| Compound | Space group | Method | Atomic volume [Å3/atom] |
|---|---|---|---|
| WTi3CN3 | P4/mmm | HSE06 | 9.6 |
| HfAg5 | P4/mmm | SCAN+rVV10 | 17.4 |
| HgAgCuSiTe4 | I-4 | PET-OMat-S (machine-learned potential) | 30.5 |
| Cd3MgTe3Se | Pm | MS1 | 33.4 |
| HfTiZr2O8 | C222 | r2SCAN | 13.5 |
| Ir2Ru | Immm | LDA | 13.5 |
| NiMo2 | I4/mcm | HSE06 | 13.8 |
| SnSrBr6 | Fm-3m | SevenNet-0 (machine-learned potential) | 47.6 |